Calculated properties

We ran HSE on a (001)-oriented surface of Ag2CdSiSe3S (Cm) (terminated by a half-occupied layer of Ag, with 2 Se beneath, from the bulk band edges) and found that its electron affinity is 3.78 eV.

We ran HSE on a (100)-oriented surface of strontium pyrovanadate (Sr2V2O7) (P-1) (O-terminated, with O and O beneath, from the bulk band edges) and found that its electron affinity is 2.99 eV.